Simulation summary

At the RPBE level, Zn at the Rh(111)/TaN(0001) coincidence interface with Ta-terminated WC-type TaN (areal solute density 1/1.00 nm⁻², commensurate 16:13 surface cells, θ = 13.9°, ε(TaN) = 1.5%, 1.5%) (remark: the same calculation in r2SCAN missed its lab check; an idealized interface, with no sites tried inside the TaN; the conductor would break within itself first) shows a free-surface minus interface segregation energy per solute atom (Rice-Wang, negative = embrittling), with the solute on the Rh fracture surface of -0.44 eV. According to DFT-PBEsol, interstitial H at the metastable form of the coincidence interface of C54 TiSi2(001) with N-terminated wurtzite AlN(000-1) (solute coverage of one atom per 0.79 nm², surface unit cells matched 4:9, relative rotation 0.1°, 2.5% and 1.9% strain on AlN, a < b < c setting) (remark: the same calculation in r2SCAN missed its lab check; an idealized interface, with no sites tried inside the AlN; the clean interface may be only metastable; the conductor would break within itself first; the fracture surfaces are metastable) has a Δ(2γ_int) per solute atom in the Rice-Wang model, solute on the TiSi₂ fracture surface (negative = embrittling) of -0.30 eV. At the rev-vdW-DF2 level, Sb replacing Si at the bilayer graphene/C54 TiSi₂(001) coincidence interface (one solute atom every 0.59 nm², surface cells coinciding 1:4, rotation angle 0.1°, graphene strained -2.8%/-3.4%, a-shortest, c-longest axis setting) (remark: the same calculation in r2SCAN missed its lab check; an idealized interface, with no sites tried inside the graphene; the fracture surfaces are metastable) shows a Δ(2γ_int) per solute atom in the Rice-Wang model, solute on the TiSi₂ fracture surface (negative = embrittling) of -0.17 eV. At the DFT-PBEsol level, rhenium at the Σ5 (210)[001] symmetric tilt grain boundary in bcc tungsten (solute coverage of one atom per 0.90 nm²) (remark: only its sign in r2SCAN was checked against measurements) shows a solute-induced change in the work of separation per solute atom in the Rice-Wang model, solute staying where cleavage leaves it (negative = embrittling) of 0.20 eV. According to DFT-PBEsol, Ge substituting for Al at the (101)[010] symmetric tilt grain boundary in θ-CuAl2 (one solute atom per 0.92 nm²) (remark: not checked against measurements; a lower structure of the clean boundary exists) has a change in ideal work of separation per segregant atom, Rice-Wang thermodynamic model, segregant at its most favourable site on either fracture surface (negative if embrittling) of -0.44 eV. According to DFT-r2SCAN, Ge at the Rh(111)/α-Al₂O₃(0001) coincidence interface with Al-terminated α-Al₂O₃ (areal solute density 1/0.75 nm⁻², commensurate 3:1 surface cells, θ = 30°, ε(Al₂O₃) = -2.2%, -2.2%) (remark: this method missed its lab check; an idealized interface, with no sites tried inside the Al2O3; the cell's two interfaces act on each other across the thin layer; the host has moments that may be an artifact) has a free-surface minus interface segregation energy per solute atom (Rice-Wang, negative = embrittling), with the solute on the Rh fracture surface of -0.58 eV and a ΔW_sep (solute on the Rh fracture surface) of -0.12 J m⁻². At the DFT-r2SCAN level, Si substituting for Hf at the (-111) twin boundary in monoclinic HfO2 (charge 0, one solute atom per 1.32 nm²) (remark: not checked against measurements) shows a solute-induced change in the work of separation per solute atom in the Rice-Wang model, solute staying where cleavage leaves it (negative = embrittling) of 2.63 eV, a solute-induced change in work of separation, without solute migration to a more stable surface site of 0.32 J m⁻² and a surface segregation energy from a substitutional site in bulk HfO₂, solute left at its as-cleaved site (negative if bound) of 1.16 eV. At the RPBE+D4 level, Al substituting for Ni at the coincidence interface of Pnma NiSi(010) with two sheets of graphene (one solute atom per 1.13 nm², matched at 4:21 surface cells, rotated by 12.6°, graphene strained by 2.4% and 1%) (remark: the same calculation in r2SCAN missed its lab check; an idealized interface, with no sites tried inside the graphene; its dispersion energy is unsure; its electronic state is unsure) shows a W_sep(with solute) − W_sep(clean) per solute atom (Rice-Wang, solute on the graphene fracture surface) of 2.88 eV.